Simulation summary

DFT-r2SCAN gives the (110) surface plane of AlCa2Sr (P4/mmm, tetragonal) (thickness t = 10.7 Å) a density of states within about 0.2 eV of the Fermi energy of 0.848 states/eV per atom.

DFT-PBEsol gives the (10-10) surface plane of Al3CoSc2 (P63/mmc, hexagonal) (thickness t = 13.6 Å) a density of states within about 0.2 eV of the Fermi energy of 0.715 states/eV per atom.